Computed values

Q: What does PBE0-D3(BJ) give for the gas-phase reaction Co(acac)(CO)2 → Co(CO)2 + acac (acac: acetylacetonato) (remark: a ground state's spin is unsure)?
A: The closest Co···O distance to the leaving ligand in the undissociated reactant is 1.907 angstrom, the longest Co-O(leaving ligand) distance in the reactant geometry is 1.997 angstrom, the sum of Wiberg-Mayer bond orders to the leaving ligand is 0.51, the total Bader charge of the departing ligand in the reactant complex is -0.70 e and the D_e to unrelaxed fragments is 502 kJ/mol.